compound	symmetry	case	theory	remark	energy of substitution [eV]
Ba2MgBi2	C2/c	Au substituting for Mg, 1 in 6	r²SCAN	-	0.92
Mn3Ge	Pm-3m	point defect Au_Ge, substituted fraction x = 1/8	PBEsol	-	1.51
Mn3B2O6	Pnnm	As substituting for O (site 2 of 2), 1 in 24	vdW-DF2	not the ground state; doubtful: it includes the strain energy of another functional's geometry	5.86
LaPd8Cu4	C2/m	Au substituting for Pd (12-fold site), 1 in 16	r²SCAN	-	-0.19
wolframite indium orthotantalate	P2/c	point defect Pt_Ta, substituted fraction x = 1/4	r²SCAN+rVV10	-	10.25
Zn4SSeTe2	R3m	Sb substituting for Zn (next to 3 S and 1 Te), 1 in 16	LDA	doubtful: it includes the strain energy of another functional's geometry	2.44
Cs3SbTe3	R3m	point defect Ge_Sb, substituted fraction x = 1/4	r²SCAN+rVV10	-	0.68
RhTe6I3	R-3c	point defect Ni_Rh, substituted fraction x = 1/4	MACE-MPA-0 (machine-learned potential)	doubtful: it includes the strain energy of another functional's geometry	1.22
Ga5AlAs5Sb	Cm	point defect P_Sb, substituted fraction x = 1/4	PBEsol	-	-0.72
InGa2AlAs4	Pm	point defect Ge_Ga (site 2 of 2), substituted fraction x = 1/8	r²SCAN	doubtful	1.38
CaTi2O4	Cmcm	point defect Sr_Ca, substituted fraction x = 1/6	HSE06	-	0.58
Au2BrI	Cmme	Zn substituting for Au (6-fold site), 1 in 16	r²SCAN+D3(BJ)	doubtful	0.13